amorphous HfO2 with 6.7×10¹⁴ OH/cm², reaction O-H* + LaCp3 → O-La(C5H5)2* + CpH (LaCp3 = tris(cyclopentadienyl)lanthanum) at a full inhibitor layer of (dimethylamino)trimethylsilane (bound by SiMe3(NMe2) + H* → SiC3H9* + C2H7N; 2.5 per nm²), at a gas pressure of 10 Pa, in a 1.19 nm² simulation cell | transition-state theory on r2SCAN+rVV10 (remark: not checked against measurements; one patch of a glass that a learned potential made; with estimated vibrations) | Arrhenius activation energy of the reaction from the adsorbed state (250 °C) 2.01 eV | log10 of the prefactor of the reaction from the adsorbed state in s⁻¹ (250 °C) 11.5 | log10 of the rate constant of the reaction from the adsorbed state in s⁻¹ (250 °C) -7.9 | log10 of the reverse rate constant in s⁻¹ (250 °C) 8.5 | log10 of the reaction probability per collision (250 °C) -15.6
W(110) with a (2×1) array of threefold-coordinated O adatoms at a coverage of 0.5 ML, reaction MoO2Cl2 → MoOCl2* + O* at a full inhibitor layer of aniline (bound by aniline → C6H6N* + ½ H2; 3.5 per nm²), at a gas pressure of 10 Pa, in a 1.70 nm² simulation cell | transition-state theory on rev-vdW-DF2//r2SCAN+rVV10 (remark: not checked against measurements; from a constrained structure, not a true saddle; the top may be a constrained point on the way into the layer; with estimated vibrations) | Arrhenius activation energy of the reaction from the adsorbed state (400 °C) 1.04 eV | log10 of the rate constant of the reaction from the adsorbed state in s⁻¹ (400 °C) 4.0 | log10 of the reverse rate constant in s⁻¹ (400 °C) 6.3 | log10 of the forward rate per site in s⁻¹, ignoring the reverse reaction (400 °C) -6.9